* amorphous Zr-Hf-Mg-O (cation ratio Zr:Hf:Mg = 45:36:19): r2SCAN+rVV10 (remark: a learned potential made the glass) average Born effective charge of Hf 4.96 e, average Born effective charge of Mg 2.19 e, average Born effective charge of O -2.47 e, average Born effective charge of Zr 5.03 e
* amorphous Hf22.7Sc13.4Si4.5O29.7N29.7: r2SCAN+rVV10 (remark: a learned potential made the glass) average Born effective charge of Hf 4.69 e, average Born effective charge of N -3.17 e, average Born effective charge of O -2.61 e, average Born effective charge of Sc 3.69 e, average Born effective charge of Si 3.44 e
* amorphous B26.8O57.9Ba10.5Al4.7: r2SCAN+rVV10 (remark: a learned potential made the glass) average Born effective charge of Al 2.72 e, average Born effective charge of B 2.12 e, average Born effective charge of Ba 2.63 e, average Born effective charge of O -1.69 e
* amorphous (Ti0.8Zr0.2)O2: r2SCAN+rVV10 (remark: a learned potential made the glass) average Born effective charge of O -2.63 e, average Born effective charge of Ti 5.18 e, average Born effective charge of Zr 5.61 e
* non-crystalline aluminum silicon strontium hafnium oxynitride (Si/(Al+Si+Sr+Hf) = 0.28, Sr/(Al+Si+Sr+Hf) = 0.2, Hf/(Al+Si+Sr+Hf) = 0.14, N/(N+O) = 0.22): r2SCAN+rVV10 (remark: a learned potential made the glass) average Born effective charge of Al 2.64 e, average Born effective charge of Hf 4.14 e, average Born effective charge of N -2.33 e, average Born effective charge of O -1.96 e, average Born effective charge of Si 3.11 e, average Born effective charge of Sr 2.52 e
* amorphous Si28.1Zr9.4O37.5N25: r2SCAN+rVV10 (remark: a learned potential made the glass) average Born effective charge of N -2.44 e, average Born effective charge of O -2.04 e, average Born effective charge of Si 3.37 e, average Born effective charge of Zr 4.53 e
* amorphous Al-Si-O (cation ratio Al:Si = 89:11): r2SCAN+rVV10 (remark: a learned potential made the glass) average Born effective charge of Al 2.75 e, average Born effective charge of O -1.80 e, average Born effective charge of Si 3.16 e
* amorphous La-Hf-Al-O (cation ratio La:Hf:Al = 40:33:27): r2SCAN+rVV10 (remark: a learned potential made the glass) average Born effective charge of Al 2.80 e, average Born effective charge of Hf 4.69 e, average Born effective charge of La 4.12 e, average Born effective charge of O -2.37 e
* amorphous Se-Te-Sb-Ge (22 at.% Te, 19 at.% Sb and 16 at.% Ge, balance Se): r2SCAN+rVV10 (remark: a learned potential made the glass) average Born effective charge of Ge 2.37 e, average Born effective charge of Sb 3.03 e, average Born effective charge of Se -1.82 e, average Born effective charge of Te -0.87 e
* amorphous Ta-Hf-Si-O (cation ratio Ta:Hf:Si = 80:13:7): r2SCAN+rVV10 (remark: a learned potential made the glass) average Born effective charge of Hf 5.54 e, average Born effective charge of O -2.42 e, average Born effective charge of Si 4.01 e, average Born effective charge of Ta 6.02 e
* amorphous In69Zn31 oxide: r2SCAN+rVV10 (remark: a learned potential made the glass) average Born effective charge of In 3.24 e, average Born effective charge of O -2.16 e, average Born effective charge of Zn 2.14 e
* amorphous Si66Ba18Al16 oxynitride with 59% N: r2SCAN+rVV10 (remark: a learned potential made the glass) average Born effective charge of Al 2.68 e, average Born effective charge of Ba 2.71 e, average Born effective charge of N -2.31 e, average Born effective charge of O -2.01 e, average Born effective charge of Si 3.06 e
* amorphous Sn34Ga28Zn26Si12 oxide: r2SCAN+rVV10 (remark: a learned potential made the glass) average Born effective charge of Ga 2.96 e, average Born effective charge of O -1.96 e, average Born effective charge of Si 3.30 e, average Born effective charge of Sn 3.93 e, average Born effective charge of Zn 2.19 e
* amorphous Si-Li-Y-O (cation ratio Si:Li:Y = 55:33:12): r2SCAN+rVV10 (remark: a learned potential made the glass) average Born effective charge of Li 1.06 e, average Born effective charge of O -1.73 e, average Born effective charge of Si 3.14 e, average Born effective charge of Y 3.54 e
* amorphous Te-Ge-Se (33 at.% Ge and 20 at.% Se, balance Te): r2SCAN+rVV10 (remark: a learned potential made the glass) average Born effective charge of Ge 2.13 e, average Born effective charge of Se -1.72 e, average Born effective charge of Te -0.78 e
* amorphous Hf57Al24Mg19 oxide: r2SCAN+rVV10 (remark: a learned potential made the glass) average Born effective charge of Al 2.95 e, average Born effective charge of Hf 4.78 e, average Born effective charge of Mg 2.15 e, average Born effective charge of O -2.27 e
* amorphous Si71B24P5 oxide: r2SCAN+rVV10 (remark: a learned potential made the glass; the cells have voids) average Born effective charge of B 2.26 e, average Born effective charge of O -1.56 e, average Born effective charge of P 3.33 e, average Born effective charge of Si 3.19 e
* amorphous Si-Ca-B-Al-O (cation ratio Si:Ca:B:Al = 41:25:19:15): r2SCAN+rVV10 (remark: a learned potential made the glass) average Born effective charge of Al 2.71 e, average Born effective charge of B 2.14 e, average Born effective charge of Ca 2.35 e, average Born effective charge of O -1.69 e, average Born effective charge of Si 3.11 e
* amorphous Se-S-Ge (27 at.% S and 16 at.% Ge, balance Se): r2SCAN+rVV10 (remark: a learned potential made the glass) average Born effective charge of Ge 2.44 e, average Born effective charge of S -0.87 e, average Born effective charge of Se -0.28 e
* amorphous Al13.3Mg12.4Si12Zr6.6O27.8N27.8: r2SCAN+rVV10 (remark: a learned potential made the glass) average Born effective charge of Al 2.66 e, average Born effective charge of Mg 2.08 e, average Born effective charge of N -2.46 e, average Born effective charge of O -2.10 e, average Born effective charge of Si 3.09 e, average Born effective charge of Zr 4.39 e
* amorphous Si-Y-Al-O (cation ratio Si:Y:Al = 53:30:17): r2SCAN+rVV10 (remark: a learned potential made the glass) average Born effective charge of Al 2.74 e, average Born effective charge of O -1.85 e, average Born effective charge of Si 3.21 e, average Born effective charge of Y 3.58 e
* amorphous Se-As-In (35 at.% As and 17 at.% In, balance Se): r2SCAN+rVV10 (remark: a learned potential made the glass) average Born effective charge of As 0.85 e, average Born effective charge of In 3.25 e, average Born effective charge of Se -1.76 e
* amorphous Te-As (46 at.% As, balance Te): r2SCAN+rVV10 (remark: a learned potential made the glass) average Born effective charge of As 0.80 e, average Born effective charge of Te -0.68 e
* amorphous Hf-Al-Zr-O (cation ratio Hf:Al:Zr = 77:15:8): r2SCAN+rVV10 (remark: a learned potential made the glass) average Born effective charge of Al 2.99 e, average Born effective charge of Hf 4.96 e, average Born effective charge of O -2.43 e, average Born effective charge of Zr 4.99 e
* amorphous Hf-Ta-Zr-O (cation ratio Hf:Ta:Zr = 57:37:6): r2SCAN+rVV10 (remark: a learned potential made the glass) average Born effective charge of Hf 5.10 e, average Born effective charge of O -2.46 e, average Born effective charge of Ta 5.86 e, average Born effective charge of Zr 5.08 e
* amorphous Zr-Hf-Al-O (cation ratio Zr:Hf:Al = 83:10:7): r2SCAN+rVV10 (remark: a learned potential made the glass) average Born effective charge of Al 3.05 e, average Born effective charge of Hf 5.06 e, average Born effective charge of O -2.53 e, average Born effective charge of Zr 5.14 e
* amorphous Al18.6Ba15B10.6O49.6N6.1: r2SCAN+rVV10 (remark: a learned potential made the glass) average Born effective charge of Al 2.52 e, average Born effective charge of B 1.90 e, average Born effective charge of Ba 2.63 e, average Born effective charge of N -2.10 e, average Born effective charge of O -1.89 e
* amorphous Al-Nb-O (cation ratio Al:Nb = 89:11): r2SCAN+rVV10 (remark: a learned potential made the glass) average Born effective charge of Al 2.86 e, average Born effective charge of Nb 5.05 e, average Born effective charge of O -1.92 e
* amorphous As-S-Ge (36 at.% S and 28 at.% Ge, balance As): r2SCAN+rVV10 (remark: a learned potential made the glass) average Born effective charge of As 0.09 e, average Born effective charge of Ge 2.22 e, average Born effective charge of S -1.79 e
* amorphous La23.4Hf10.4Al9.5O29.5N27.2: r2SCAN+rVV10 (remark: a learned potential made the glass) average Born effective charge of Al 2.61 e, average Born effective charge of Hf 4.22 e, average Born effective charge of La 4.10 e, average Born effective charge of N -3.18 e, average Born effective charge of O -2.65 e
* amorphous Hf-Y-La-Al-O (cation ratio Hf:Y:La:Al = 48:25:18:9): r2SCAN+rVV10 (remark: a learned potential made the glass) average Born effective charge of Al 2.86 e, average Born effective charge of Hf 4.79 e, average Born effective charge of La 4.18 e, average Born effective charge of O -2.45 e, average Born effective charge of Y 3.84 e
* amorphous Ge25As14Te33Se28: r2SCAN+rVV10 (remark: a learned potential made the glass) average Born effective charge of As 0.94 e, average Born effective charge of Ge 2.23 e, average Born effective charge of Se -1.55 e, average Born effective charge of Te -0.77 e